Computed values

| formula | symmetry | system | theory | remark | result |
|---|---|---|---|---|---|
| clean Ir(111) | - | ordered monolayer of the alkyne C6H10 (R-C≡CH → RCC* + ½ H2, R = butyl), molecules packed at 4.49 per nm², 2 to a cell | r2SCAN+rVV10 on rev-vdW-DF2 geometries | this kind of calculation missed its lab check; such changes were mostly too negative | coating-induced work function change -2.28 eV |
| cyclo[CH2CHCHCHCHCH]/Ru(10-15) with 11.8 O/nm² preadsorbed | - | lateral cell area: 1.35 nm² | rev-vdW-DF2 | an adsorbed state may be short-lived; the search may have missed a lower arrangement of the layer | q_ads (Bader) 0.41 e; adsorption-induced work function change -1.08 eV; maximum harmonic vibrational wavenumber of the adsorbate 3106 1/cm |
| MgZn3Se4 | P-43m | Fe on Mg's site, an ordered alloy | HSE | this method missed its lab check | max. stable charge state q 1 e; minimum stable charge state 0.00 e |
| (-111) facet of monoclinic HfO2 hydroxylated to 2.3 terminal and 2.3 bridging OH sites per nm² | - | band of the Hf-F stretch of F bonded to Hf and W (mixed with the symmetric Hf-O stretch of OH bonded to two Hf; the higher in wavenumber of 2 such; 2 modes per cell) at the reacting site after the step O-H* + WF6 → O-WF5* + HF, A_cell = 1.3 nm² | GGA-PBEsol | other bonds also changed, which the equation doesn't show; the product may have lower forms | mean length of the bonds involved in the stretch 2.100 angstrom |
| the reaction MoOBr* → MoBr* + O* on Si-terminated Mo5Si3(110) | - | - | optB88-vdW//rev-vdW-DF2 | this method puts whole depositions too far uphill | ΔE_rxn (species adsorbed separately) -0.11 eV |
| AlCl2I(ads) on Ni2Al3(10-11) with Al termination | - | - | optB88-vdW//rev-vdW-DF2 | the same calculation in rev-vdW-DF2 missed its lab check on binding energies | adsorption Gibbs free energy ΔG_ads(T, p) at T = 200 °C and p = 10 Pa, harmonic approximation -1.47 eV; adsorption Gibbs free energy ΔG_ads(T, p) at T = 300 °C and p = 10 Pa, harmonic approximation -1.21 eV; adsorption Gibbs free energy ΔG_ads(T, p) at T = 400 °C and p = 10 Pa, harmonic approximation -0.95 eV |
| GaN(0001), with OH on three in four of the top Ga atoms and H2O on the rest | - | recoil ejection of Ga(OH) from the surface, kick along the outward normal to the group Ga(OH) as a whole, which has 3 Ga-N bonds to the surface and whose Ga lies 2.34 Å below the highest atom, 1.05 nm² cell at 0 K | r2SCAN molecular dynamics | not checked against measurements | residual outward E_trans of escaped Ga(OH) (est., E_recoil = 11.01 eV) 0.26 eV; residual outward E_trans of escaped Ga(OH) (est., E_recoil = 11.35 eV) 0.90 eV; residual outward E_trans of escaped Ga(OH) (est., E_recoil = 13.05 eV) 3.03 eV |
| sinoite (Si2N2O) | - | B substitutional on Si paired with a C substitutional on N (BSi–CN), charge -1, spin 1/2, about C1 symmetry, nucleus: Si with 1 O at 1.64 Å, 2 N at 1.73 to 1.74 Å and 1 C at 1.81 Å, 1.81 Å from the atom with the most spin | HSE | the isotropic part lacks core polarization | ²⁹Si principal hyperfine coupling constant (smallest in magnitude) 35.9 MHz; intermediate-magnitude principal value of the ²⁹Si hyperfine tensor 41.3 MHz; ²⁹Si HF tensor principal value Aii (largest in magnitude) 42.7 MHz |